First-principles data

a 5-atom Sb cluster on bare Si(100), with buckled dimers (p(2×2)) (lowest heaped or upright form) was studied in r2SCAN+rVV10, where its shortest Sb-Sb distance in the cluster equals 2.87 angstrom, its shortest distance to a surface Si atom equals 2.56 angstrom, its net spin magnetisation of the cluster by Hirshfeld partitioning equals 0.0 Bohr magnetons and its adhesion energy from a single-point free-cluster reference at the supported geometry (positive if bound) equals 8.04 eV.